Computed values

r²SCAN on r²SCAN+rVV10 geometries gives one NO molecule in hydrogenated amorphous silicon, with 10% H (modelled as H12Si108) (remark: not checked against measurements; a learned potential made the glass; the search can miss sites where the gas takes an electron or reacts; for the intact gas, which may also react with the glass; in some cells the gas is partly an ion, which semilocal DFT favours) a ΔE_sol (free gas → lowest-energy site, negative if exothermic, median over 5 cells) of 0.03 eV.

PBE0-D3(BJ) on r²SCAN+rVV10 geometries predicts that one HF molecule in amorphous SiOCN with 11% H (modelled as Si40O40N18C10H14) (remark: not checked against measurements; the glass is a bond-switching model; for the intact gas, which may also react with the glass) has a ΔE_sol (free gas → lowest-energy site, negative if exothermic, median over 5 cells) of -0.68 eV.